## 3R-MoSeS
r²SCAN+rVV10 results
11 component of the elastic stiffness tensor in Voigt notation: 208 GPa
12 component of the elastic stiffness tensor in Voigt notation: 53.3 GPa
13 component of the elastic stiffness tensor in Voigt notation: 14.0 GPa
33 component of the elastic stiffness tensor in Voigt notation: 46.1 GPa
44 component of the elastic stiffness tensor in Voigt notation: 15.5 GPa
14 component of the elastic stiffness tensor in Voigt notation: 3.8 GPa